When TaTeBr9 (#11) is calculated with r²SCAN+rVV10, the electric field gradient Vzz at Ta is 2.96 ×10²¹ V/m², the ηQ(Ta) is 0.18, the magnitude of the Ta quadrupole coupling constant is 227 MHz, the frequency of the uppermost Ta NQR line is 48.5 MHz, the electric field gradient Vzz at Te is -11.7 ×10²¹ V/m² and the ηQ(Te) is 0.00.

We ran r²SCAN+rVV10 on C12H8Ag2N8O6 (#15) and found that its hole eff. mass (6° from bc-plane normal) is 6.3 m_0, its effective mass of holes in the b direction is 6.8 m_0 and its hole effective mass at 6° from the c axis is 12 m_0.

When RhPt3Ge2 (Pmc21) is calculated with r2SCAN, the mean atoms-in-molecules (AIM) charge on Rh is -0.10 e, the mean atoms-in-molecules (AIM) charge on Pt is -0.46 e and the mean atoms-in-molecules (AIM) charge on Ge is 0.74 e.

When ErTl (Pm-3m) is calculated with r2SCAN, the Er-5d N(EF) per eV per Er atom is 1.03, the Tl-6s N(EF) per eV per Tl atom is 0.058 and the Tl-6p N(EF) per eV per Tl atom is 0.27.

When cesium calcium fluoride (Cs2Ca3F8) (#12) is calculated with r2SCAN, the b-axis electron effective mass is 0.57 m_0, the conduction-band effective mass at 10° from the c axis is 0.59 m_0 and the electron effective mass at 10° from the normal to the bc plane is 0.67 m_0.

When cesium manganese palladium bromide (Cs2MnPdBr6) (#225) is calculated with HSE06, the calculated smallest valence-to-conduction band separation at the same k-point is 1.41 eV.

When copper nickel sulfide (Cu2NiS3) (#9) is calculated with r2SCAN, the elastic shear modulus is 25.3 GPa, the modulus of elasticity is 69.4 GPa, the Poisson's ratio ν is 0.37, the density ρ is 4.61 g/cm3, the K is 89.6 GPa and the Ranganathan–Ostoja-Starzewski anisotropy index is 0.93.

We ran r2SCAN on CaScIn2 intermetallic (#225) and found that its Fermi-level density of states is 0.50 per eV per atom.

We ran r2SCAN on Ba2Ni2As2N (#12) (remark: metallic, and in good metals electrons carry most of the heat) and found that its Pugh's ratio B/G is 1.97, its longitudinal wave speed cL is 4.06 km/s, its shear-wave speed cs is 2.24 km/s, its average speed of sound is 2.49 km/s, its T_Debye is 269 K and its minimum lattice thermal conductivity κ_min is 0.62 W m-1 K-1.

We ran r²SCAN+U+rVV10 shifted to the HSE06 gap on potassium nickel indium chloride (KNiInCl6) (#149) and found that its n(0) is 1.73, its electronic contribution to the dielectric constant is 2.98, its index of refraction at 589 nm is 1.75, its long-wavelength birefringence is 0.026, its double refraction for 589 nm light is 0.030 and its Abbe number Vd is 38.

When lanthanum iridium silver carbide (La2IrAgC) (#123) is calculated with r2SCAN, the imaginary part of the interband dielectric function at 3 eV is 7.3 and the imaginary part of the interband dielectric function at 5 eV is 7.3.

We ran r²SCAN shifted to the HSE06 gap on lithium thallium fluoride (LiTlF4) (#88) and found that its energy at which direct absorption first reaches 1 per micrometre is 4.96 eV, its calculated excess of the optical onset over the energy gap is 0.21 eV, its energy at which direct absorption first reaches 10 per micrometre is 5.39 eV, its direct contribution to the absorption coefficient at 589 nm is 0.00 per μm and its limiting efficiency of a 0.5-micrometre-thick solar cell based on the direct absorption spectrum is 0.0 %.

We ran r2SCAN on Mn3Fe13 intermetallic (#38) and found that its Mn-3d N(EF) per eV per Mn atom is 0.60 and its Fe-3d N(EF) per eV per Fe atom is 0.62.

When the 121Sb Mössbauer spectrum of tin bismuth antimonide (SnBiSb) (#156) is calculated with r²SCAN+rVV10, the Sb IS vs. InSb is -2.04 mm/s, the e²qQ for Sb is -0.75 mm/s, the electric field gradient Vzz at Sb is 1.72 ×10²¹ V/m² and the ηQ(Sb) is 0.00.

We ran r2SCAN on thorium iron phosphide (Th5Fe19P12) (#12) and found that its Th 6d electron count per atom (filled states) is 3.1, its occupied Th 6d band center relative to the Fermi level is -3.60 eV, its Th 5f electron count per atom (filled states) is 0.7, its occupied Th 5f band center relative to the Fermi level is -2.16 eV, its Fe 3d electron count per atom (filled states) is 6.8 and its occupied Fe 3d band center relative to the Fermi level is -2.73 eV.

When silver bismuth aluminum sulfide (Ag2BiAlS4) (#31) is calculated with HSE06, the calculated band gap Eg is 1.98 eV.

When NaFe(PO4)F (C2/c) is calculated with r²SCAN+U, the hole eff. mass (8° from bc-plane normal) is 1.6 m_0, the effective mass of holes in the b direction is 2.5 m_0 and the hole effective mass at 8° from the c axis is 3.9 m_0.

When TbErCl6 (C2) is calculated with r²SCAN+rVV10, the effective hole mass for density of states calculations is 2.9 m_0, the VB effective density of states at room temperature is 1.2e+20 cm⁻³ and the E(VB) − E(VB−1) is 0.19 eV.

We ran r²SCAN+rVV10 shifted to the HSE06 gap on cesium neptunium tin sulfide (Cs2NpSnS4) (#10) and found that its calculated excess of the optical onset over the energy gap is 0.07 eV, its energy at which direct absorption first reaches 10 per micrometre is 3.16 eV, its direct contribution to the absorption coefficient at 589 nm is 5.0 per μm and its limiting efficiency of a 0.5-micrometre-thick solar cell based on the direct absorption spectrum is 30.8 %.

We ran r²SCAN shifted to the HSE06 gap + SOC on RbPo (Pbam) and found that its refractive index n along [100] at λ = 589 nm is 2.26, its index of refraction for b-polarized light (589 nm) is 1.99 and its real part of the refractive index for E ∥ c at 589 nm is 2.28.

We ran r2SCAN on rubidium strontium ruthenium oxide (RbSrRuO3) (#12) and found that its electron effective mass m* is 1.20 m_0.

When Rb4H2ClF (#10) is calculated with r²SCAN+rVV10, the effective mass of holes in the b direction is 3.5 m_0 and the mh* (17° from a) is 45 m_0.

We ran r²SCAN+U on Na2CuPt2O6 (C2/m) and found that its mean Na Bader volume is 8.1 Å³, its mean Cu Bader volume is 9.4 Å³, its mean Pt Bader volume is 13.2 Å³ and its mean O Bader volume is 13.2 Å³.

We ran r2SCAN on pyrochlore Y2Rh2O7 and found that its site-projected magnetic moment of Rh is 0.55 μB.

We ran HSE06 on platinum chromium oxide (PtCr2O8) (#12) and found that its calculated smallest valence-to-conduction band separation at the same k-point is 2.48 eV, its calculated Eg (with SOC) is 2.13 eV and its calculated min. direct gap (incl. SOC) is 2.46 eV.

When Ca2Pd4GaAl3 intermetallic (#115) is calculated with r2SCAN, the electric field gradient Vzz at Ca is 0.60 ×10²¹ V/m², the ηQ(Ca) is 0.45, the magnitude of the Ca quadrupole coupling constant is 0.590 MHz, the frequency of the uppermost Ca NQR line is 0.124 MHz, the electric field gradient Vzz at Ga is 1.64 ×10²¹ V/m² and the ηQ(Ga) is 0.00.

When US4Cl (#2) is calculated with r²SCAN+rVV10, the U 6d electron count per atom (filled states) is 2.6, the U 5f electron count per atom (filled states) is 2.8, the occupied U 5f band center relative to the valence band maximum is -1.16 eV, the S 3p electron count per atom (filled states) is 4.1, the occupied S 3p band center relative to the valence band maximum is -3.30 eV and the Cl 3p electron count per atom (filled states) is 5.4.

We ran r2SCAN on Cu2GeS3 (#157) and found that its Cu 3d electron count per atom (filled states) is 9.7, its occupied Cu 3d band center relative to the Fermi level is -2.58 eV, its Ge 4s electron count per atom (filled states) is 1.4, its occupied Ge 4s band center relative to the Fermi level is -10.81 eV, its Ge 4p electron count per atom (filled states) is 2.1 and its S 3p electron count per atom (filled states) is 4.7.

When bismuth magnesium sulfide (Bi2MgS4) (#227) is calculated with HSE06, the calculated smallest valence-to-conduction band separation at the same k-point is 2.87 eV, the calculated Eg (with SOC) is 1.78 eV and the calculated min. direct gap (incl. SOC) is 2.30 eV.

We ran r2SCAN on CoNi2Ga6 (P-3m1) and found that its closest Co–Ga contact distance is 2.41 angstrom and its closest Ni–Ga contact distance is 2.43 angstrom.

When yttrium nickel zinc silicide (Y2Ni4ZnSi3) (#115) is calculated with r2SCAN, the Fermi-level density of states is 0.55 per eV per atom.

When Fe7Ti5O18 (P1) is calculated with HSE06, the calculated band gap Eg is 1.44 eV.